{"formula": "baddeleyite-type HfO2", "case": "Ba_{Hf}-Ta_{Hf} associate, charge -1, atom: Ta with 7 O at 1.90 to 2.27 Å, part of the defect", "xc": "r2SCAN ΔSCF", "remark": "such values missed their lab check, which had only other elements; the frozen core may make Ta's shifts 10 to 20% too large", "core-level Ta 4f binding-energy shift (relative to Ta on Hf's site at charge +1) [eV]": -0.72, "initial-state part of the Ta 4f shift (relative to Ta on Hf's site at charge +1) [eV]": -0.73, "final-state (screening) part of the Ta 4f shift (relative to Ta on Hf's site at charge +1) [eV]": 0.01}
{"formula": "bare Ir(111) surface", "case": "ordered monolayer of the amine C10H6F17N (R-NH2 → RNH2*, R = 1H,1H,2H,2H-perfluorodecyl)", "xc": "rev-vdW-DF2", "remark": "this kind of calculation missed its lab check", "packing density with the lowest energy per molecule (out of 2.24, 2.62 and 3.14) [molecules/nm²]": 2.62}
{"formula": "clean Mo(110) surface", "case": "band of the C-H stretch of CH3 bonded to Al and Mo (the higher in wavenumber of 2 such; one mode per cell) at the reacting site after the step AlHMe2 → AlMe2* + H*, A_cell = 1.1 nm²", "xc": "PBEsol", "remark": "not checked against measurements; the product may have lower forms", "infrared intensity (per cell, field normal to the surface) [km/mol]": 0.7}
{"formula": "HCHO(ads) → CH2(ads) + O(ads) on Me-amd-precovered (3.1 nm⁻²) Ru(0001)", "case": "1.59 nm² cell, Me-amd: N,N'-dimethylacetamidinate", "xc": "optB88-vdW//rev-vdW-DF2", "remark": "the same calculation in rev-vdW-DF2 missed its lab check on clean surfaces' barriers; any barrier to entering the layer is left out", "energy of the transition state relative to the gas-phase reactant [eV]": -0.30}
{"formula": "free-standing Hf0.5Zr0.5O2 slab (parent phase: tetragonal P42/nmc, orientation: (101), cation layers: 6)", "case": "indexed on a 3.6 × 3.6 × 5.2 Å cell, Hf and Zr in alternate planes, bare, doped with 1 Si for Hf per 45 Å² cell, dopants in the outermost cation layer", "xc": "PBEsol on r2SCAN+rVV10 geometries", "remark": "not checked against measurements; the doped film is only metastable", "solution energy (taking up α-cristobalite and giving off monoclinic HfO2) [eV per Si]": 0.474, "change on doping in the vacuum-level step (face near the dopants minus far face) [eV]": 0.11}
{"formula": "β-Ga2O3, clean (010) surface", "case": "ordered monolayer of the carboxylic acid C13H26O2 (R-COOH → RCOO* + H*, R = dodecyl, H* on a surface anion), packing density 4.37 molecules/nm², 3 per supercell", "xc": "rev-vdW-DF2", "remark": "this kind of calculation missed its lab check; such changes were mostly too negative", "change in work function on coating (the step in the vacuum level, with no band bending) [eV]": -1.72}
{"formula": "O-doped 4H-SiC (P6₃mc, 1.3×10²¹ cm⁻³, 2.78% of Si sites substituted)", "case": "periodic array of neutral dopants, hexagonal site beside 4 C, at the undoped r2SCAN lattice, site symmetry m, no SOC", "xc": "LAK on r2SCAN geometries", "remark": "not checked against measurements; another form is close in energy, and other methods may prefer it; other states lie between the host-like edges", "theoretical gap between the doped cell's filled and empty bands (at the sampled k-points) [eV]": 0.609}
{"formula": "the gas-phase dissociative electron attachment e⁻ + Hf(NHtBu)(OMe)3 → Hf(NHtBu)(OMe)2⁻ + OCH3", "xc": "PBE0-D3(BJ)//ωB97X-D3(BJ)", "remark": "not checked against measurements", "thermochemical threshold energy at 0 K [eV]": 4.69}
{"formula": "luzonite Ga0.75Al0.25As", "sg": "P-43m", "case": "vanadium replacing aluminum, chemically ordered alloy, growth conditions giving the lowest formation energy, Δμ(V) = -0.57 eV, Δμ(Al) = -0.49 eV with respect to elemental V and Al", "xc": "r2SCAN with HSE06 band edges", "remark": "the defect may not keep this charge in a larger cell; not checked against measurements", "formation energy with Fermi level at valence band top (charge -2) [eV]": 4.86}
{"formula": "2H-WS2", "sg": "P63/mmc", "case": "H_{i} center, spin state with total moment 0 μB for defect charge +1 and 1 μB for defect charge 0, metastable form of the defect at charge +1", "xc": "DD-r2SCAN", "remark": "one vibration describes it poorly; from an extrapolated curve; such values missed their lab check", "Huang Rhys factor (charge 0, from the geometry of charge +1)": 11}
{"formula": "Al interstitial in a-Ge2As3Se5", "case": "charge state +1, averaged over cells", "xc": "r2SCAN", "remark": "a learned potential made the glass; the guest binds to a flaw of the glass in some cells", "Bader charge of Al (at the start of migration) [e]": 2.16, "net spin moment (at the start of migration) [μB]": 0.0, "distance from Al to its nearest atom (at the start of migration) [Å]": 2.38, "strain energy of the glass (at the start of migration) [eV]": 1.95}
{"formula": "uncovered InP(110)", "case": "band of the antisymmetric Mo-O stretch of O bonded to In and Mo (one mode per cell) at the reacting site after the step MoO2Cl2 → MoO2Cl* + Cl*, A_cell = 1.5 nm²", "xc": "rev-vdW-DF2", "remark": "not checked against measurements; the product may have lower forms", "infrared intensity (per cell, field normal to the surface) [km/mol]": 0.0}
{"formula": "gas-phase dissociative electron attachment e⁻ + Pt(NH2)(acac) → Pt(acac) + NH2⁻", "case": "acac: acetylacetonato", "xc": "B2GP-PLYP-D3(BJ)//ωB97X-D3(BJ)", "remark": "not checked against measurements", "thermochemical threshold energy at 0 K [eV]": 3.02}
{"formula": "Si on C's site near the interface of nitrided SiO2 on the polar faces of 4H-SiC", "case": "3.1 Å into the 4H-SiC from interface 2, the C face, (000-1), of 4H-SiC against nitrided SiO2, at a site bonded to 4 Si", "xc": "TASK", "remark": "one site in one model; not converged with the cell's size; the same calculation in HSE06 missed its lab check", "transition level above valence band of 4H-SiC (+1/0) [eV]": 0.45}
{"formula": "amorphous oxide of In and Zn in the atomic ratio 2:1", "case": "O atom (bonded to 2 In and 2 Zn at 1.94 to 2.24 Å) (the higher in coupling of 2 such), melt-quench model no. 7, without defects", "xc": "r2SCAN", "remark": "such values missed their lab check; a learned potential made the glass", "quadrupole coupling C_Q of ¹⁷O [MHz]": -1.91, "field-gradient asymmetry η": 0.59}
{"formula": "p(2×1)-O/W(110) (0.5 ML, threefold hollow)", "case": "surface W atom (bonded to H, O and 10 W, and to O of the adsorbate; 1.1 Å below the adsorbate-free surface's top heavy atom) beside the adsorbed product of the step MeOH → OMe* + H* (MeOH dissociates at a bond to H), coverage 0.88 × 10¹⁴ cm⁻²", "xc": "RPBE ΔSCF on r2SCAN+rVV10 geometries", "remark": "its lab check passed, but had no case like this; the product may have lower forms", "core-level W 4f7/2 binding energy (from the Fermi level, calibrated to one measured line) [eV]": 31.73, "core-level W 4f7/2 binding-energy shift (relative to the substrate's own line) [eV]": 0.34}
{"formula": "(110) facet of CuBr", "case": "top Cu atom (originally bonded to 3 Br) carrying 1 py (py = pyridine), A = 1.78 nm² per surface cell", "xc": "r2SCAN+rVV10", "remark": "the whole slab distorted, so it may not be the real surface", "Bader charge of the Cu atom [e]": 0.60, "total Bader charge of the ligands [e]": 0.06, "outward displacement of the Cu atom [Å]": 0.79, "length of the Cu atom's shortest bond to the surface [Å]": 2.45, "number of the Cu atom's remaining bonds to the surface": 3}
{"formula": "ordered AlSb0.5As0.5", "sg": "P-4m2", "case": "Li_{i} center, ordered alloy", "xc": "HSE06 + a hydrogenic model with r2SCAN's band mass", "remark": "a lower state may be missing; spin-orbit coupling matters here, and is left out; this method missed its lab check", "transition level above valence band (+1/0) [eV]": 1.32, "transition level below conduction band (+1/0) [eV]": 0.02}
{"formula": "ferroelectric TaLiO3", "case": "Er_{Ta} center", "xc": "DD-RSH-CAM", "remark": "4f levels left out", "transition level above valence band (+4/+3) [eV]": 1.29, "transition level below conduction band (+4/+3) [eV]": 5.25, "transition level above valence band (+3/+2) [eV]": 1.95, "transition level below conduction band (+3/+2) [eV]": 4.60, "transition level above valence band (+2/-1) [eV]": 2.13, "transition level below conduction band (+2/-1) [eV]": 4.41}
{"formula": "one Ne atom interacting with a free-standing 1H-MoSe2 monolayer containing one V_Se on its top face", "xc": "transition-state theory on RPBE-D3(0) on r2SCAN+rVV10 geometries", "remark": "not checked against measurements; bonds of the sheet break open; new bonds form within the sheet; rough, by a factor of ten or more; no tunnelling", "log10 of the rate of crossing the barrier through the sheet in s⁻¹ (per opening, from the gas at 1 bar, 25 °C)": -109.0, "log10 of the rate of crossing the barrier through the sheet in s⁻¹ (per opening, from the gas at 1 bar, 400 °C)": -44.8}
{"formula": "TiSi2", "sg": "Fddd", "case": "suspended (010)-oriented film, 0.62 nm in thickness,, a < b < c, 9 atomic layers thick, both surfaces Si-terminated and cut 0.72 Å above the next Ti layer, ordered F adlayer of 4.9 atoms/nm² on the top surface", "xc": "PBEsol on rescaled r2SCAN geometries", "density of states at the Fermi level (per atom of the conductor) [states/(eV atom)]": 0.334}
{"formula": "dissociation of adsorbed NbCl5 into adsorbed NbCl4 and Cl on the I-covered, Si-terminated NbSi2(10-12) surface (5.2 I nm⁻²)", "case": "lateral cell area: 1.53 nm²", "xc": "harmonic transition-state theory on RPBE//rev-vdW-DF2", "remark": "only an estimate, as no saddle converged; may be too fast, as any rise to the separated fragments isn't counted; the reactant is unbound in this method, so this means little", "log10 of the forward rate constant in s⁻¹ (200 °C)": 7.8, "log10 of the forward rate constant in s⁻¹ (300 °C)": 8.4, "log10 of the forward rate constant in s⁻¹ (400 °C)": 8.9}
{"formula": "an extra W atom in amorphous Si4O5N2", "case": "charge +1, Fermi level at mid-gap, mean over cells' lowest sites", "xc": "PBEsol on r2SCAN geometries", "remark": "not checked against measurements; a learned potential made the glass", "solution energy (against bulk W) [eV]": 5.10, "solution energy (against a free W atom) [eV]": -4.04}
{"formula": "ordered Hf0.5Zr0.5O2", "sg": "Pc", "case": "La_{Zr}-H_{i} associate, polar orthorhombic phase, Hf and Zr in alternate (001) planes, charge +1, spin 1/2, about C1 symmetry, nucleus: Hf with 7 O at 2.01 to 2.28 Å, 4.01 Å from the atom with the most spin", "xc": "DD-PBE0 on HSE06 geometries", "remark": "a lower, rearranged state exists; the isotropic part lacks core polarization", "isotropic ¹⁷⁷Hf hyperfine coupling a [MHz]": 16.1, "axial ¹⁷⁷Hf hyperfine coupling b (A∥ = a + 2b) [MHz]": 5.08}